{"formula": "NbWMo14", "sg": "P4/mmm", "case": "neutral Mo vacancy (V_Mo) (site 5 of 5), 32-atom supercell", "xc": "HISS", "mean density of states in a window of roughly ±0.4 eV centred on E_F [states/eV per atom]": 0.409}
{"formula": "KTlCu2Cl4", "sg": "I222", "xc": "GGA-PBEsol", "static relative permittivity": 10}
{"formula": "TaNb2Rh3", "sg": "P4/mmm", "xc": "GGA-PBEsol", "mean density of states in a window of roughly ±0.4 eV centred on E_F [states/eV per atom]": 0.793}
{"formula": "La2Ru3RhGe4", "sg": "P-4m2", "case": "neutral La-on-Ru antisite (La_Ru) (site 1 of 3), pure-element reservoirs, 30-atom supercell", "xc": "r2SCAN+SOC", "remark": "doubtful: it includes the strain energy of another functional's geometry", "E_f [eV]": 2.9}
{"formula": "SrRh2B2N", "sg": "I4/mmm", "case": "neutral B-on-N antisite (B_N), pure-element reservoirs, 30-atom supercell", "xc": "TM", "remark": "doubtful: it includes the strain energy of another functional's geometry", "E_f [eV]": 3.1}
{"formula": "SnGe4C(100) surface", "sg": "I-4m2", "case": "H-terminated 5.7 Å slab", "xc": "r²SCAN", "slab thickness between the outermost non-H nuclei [Å]": 4.120, "closest contact distance among atoms other than hydrogen [Å]": 1.977}
{"formula": "YInSe3", "sg": "P3m1", "xc": "rVV10", "lowest zone-center optical phonon frequency (negative if imaginary) [cm⁻¹]": 28.29}
{"formula": "D019 Fe3Ge", "sg": "P63/mmc", "case": "Pb substitutional on Ge (Pb_Ge), Pb doping level: 16.7%", "xc": "HISS", "remark": "doubtful: the cell isn't fully relaxed", "mean density of states in a window of roughly ±0.4 eV centred on E_F [states/eV per atom]": 0.286, "spin polarisation of the electronic states near the Fermi level [%]": -28.86, "net μ_spin per cell [μB]": 54.09, "maximum site-projected spin moment [μB]": 3.212}